Sr2ScAgTe4 (P2/m)
functional: HSE06 hybrid DFT
G_VRH: 20.24 GPa
Young's modulus (Voigt–Reuss–Hill average): 52.52 GPa
Hill-averaged Poisson ratio: 0.297
longitudinal wave velocity of the polycrystalline aggregate: 3.575 km s⁻¹
polycrystalline shear wave velocity: 1.920 km s⁻¹
Debye characteristic temperature from elastic data: 201.7 K

In2GaP2Sb (Cm, #8), Sn_In center (next to 3 P and 1 Sb), 1 in every 12 substituted
functional: DFT-LDA
remark: doubtful: it includes the strain energy of another functional's geometry
ΔE_sub: 0.89 eV

Y2RuNi (Fm-3m, #225)
functional: WC
density of states within about 0.4 eV of the Fermi energy: 0.564 states/eV per atom

Ba4SbTe2Br (I4/mmm, #139)
functional: OFR2
volume: 41.3 Å^3/atom